Computed values

rev-vdW-DF2 run on SiCl₂SiCl₃/Mo₅Si₃(110) (Si-terminated) finished: shortest bond from adsorbate Si to surface Si = 2.38 Å, shortest bond from adsorbate Cl to surface Mo = 2.50 Å, longest Cl-Si bond length within the adsorbate = 2.51 Å, Si-Si bond length within the adsorbate = 2.42 Å
rev-vdW-DF2 run on SiH3SiH2SiH2 adsorbed on Si-terminated tetragonal WSi2(112) precovered with 9.6 Si per nm², 1.24 nm² cell (remark: the surface itself rearranges) finished: shortest bond from adsorbate Si to surface Si = 2.36 Å, longest Si-H bond length within the adsorbate = 1.51 Å, Si-Si bond length within the adsorbate = 2.36 Å
rev-vdW-DF2 run on SiH₂Cl* on Co/Si-terminated CoSi(100) with Si* preadsorbed at 13.7 nm⁻², 1.17 nm² cell finished: shortest bond from adsorbate Si to surface Si = 2.35 Å, Si-H bond length within the adsorbate = 1.49 Å, Si-Cl bond length within the adsorbate = 2.08 Å
rev-vdW-DF2 run on SiH₃SiH₂SiH₂ on Si-terminated C54 TiSi₂(111) with 15.4 preadsorbed F atoms per nm², 1.36 nm² cell (remark: the surface itself rearranges; the layer rearranges into a lower form than its reference; the layer has a lower arrangement that the search missed; may include a further rebuilding of the surface) finished: shortest bond from adsorbate Si to surface Si = 2.39 Å, longest Si-H bond length within the adsorbate = 1.50 Å, Si-Si bond length within the adsorbate = 2.35 Å
rev-vdW-DF2 run on SiHCl₂ adsorbate on the Si-terminated (011) surface of PtSi (axis setting b < a < c) precovered with 15.8 Si atoms per nm², 1.58 nm² cell (remark: the surface itself rearranges; the layer rearranges into a higher form than its reference, and a lower one may exist; the search may have missed a lower arrangement of the layer) finished: shortest bond from adsorbate Si to surface Si = 2.34 Å, longest Cl-Si bond length within the adsorbate = 2.08 Å, Si-H bond length within the adsorbate = 1.49 Å
rev-vdW-DF2 run on SiH₃SiH₂ on Si-precovered (8.9 nm⁻²), Si-terminated Mo₃Si(110), 1.35 nm² cell finished: shortest bond from adsorbate Si to surface Si = 2.35 Å, longest Si-H bond length within the adsorbate = 1.50 Å, Si-Si bond length within the adsorbate = 2.35 Å